Calculated properties

crystal & space group & system & theory & result \\
\hline
Sr$_2$YScNi$_4$Zn$_2$ & #21 & - & OFR2 & electronic DOS in a window of about ±0.2 eV centered on the Fermi energy 0.665 states/eV per atom \\
Ti$_3$MoSi$_2$ & #42 & +1% uniaxial strain along [010] & LDA & electronic DOS in a window of about ±0.2 eV centered on the Fermi energy 0.745 states/eV per atom; strain energy E$_s$ 1.365 meV per atom; uniaxial normal stress (compression negative) 2.904 GPa \\